DFT results

compound; case; functional; remark; Rh 3d5/2 core-level binding energy (CLBE, Fermi-level reference, aligned to one measured peak) [eV]; Rh 3d5/2 CLS relative to the substrate component [eV]; Rh 3d5/2 initial-state shift vs. the substrate line [eV]; final-state (screening) contribution to the Rh 3d5/2 binding energy shift from the substrate line [eV]
Rh(111) (clean surface); "surface Rh atom (bonded to 9 Rh, and to O of the adsorbate; 0.1 Å above the adsorbate-free surface's top heavy atom; one of 3 alike) beside intact adsorbed Ti(OMe)4, coverage 1.01 per nm²"; r2SCAN ΔSCF on r2SCAN+rVV10 geometries; its lab check passed, but had no case like this; 307.13; -0.09; -0.19; 0.10